Task: estimate the PBEsol result for NaBrCl2 in R-3m.
Answer: formation energy per atom -0.90 eV per atom

Q: What does HSE06 give for HfReS2Te2 in P3m1 (remark: doubtful: it includes the strain energy of another functional's geometry)?
A: The formation energy per atom is -0.54 eV per atom.

Q: What does MACE-MPA-0+D3(BJ) (machine-learned potential) give for SrCa5O6 in C2/m?
A: The formation energy per atom is -3.19 eV per atom.

Q: What does MS-PBEl give for ZrHf2SSe5 in P3m1 (remark: doubtful: it includes the strain energy of another functional's geometry)?
A: The formation energy per atom is -1.37 eV per atom.

Q: What does PBEsol give for ordered Ga1.5Al0.5NAs in Fmm2?
A: The formation energy per atom is -0.25 eV per atom.

Q: What does rev-vdW-DF2 give for Ti3Ni in P4/mmm?
A: The formation energy per atom is -0.22 eV per atom.

Task: estimate the PET-MAD-S 1.6 (machine-learned potential) result for Nb2MoAl in Ama2.
Answer: formation energy per atom -0.25 eV per atom

Task: estimate the optB88-vdW result for Y3OsZn2 in P4/mmm.
Answer: formation energy per atom -0.37 eV per atom

Task: estimate the OFR2 result for Hf2Ru6C in Fm-3m (remark: doubtful: it includes the strain energy of another functional's geometry).
Answer: formation energy per atom -0.36 eV per atom

Task: estimate the PET-OMAD-S (machine-learned potential) result for K3TlBr4 in Pm-3m.
Answer: formation energy per atom -1.60 eV per atom

Q: What does BEEF-vdW give for LuNbS4 in C2/c (remark: doubtful: it includes the strain energy of another functional's geometry)?
A: The formation energy per atom is -1.31 eV per atom.

Q: What does LDA give for Zr2TiVN4 in P3m1?
A: The formation energy per atom is -1.83 eV per atom.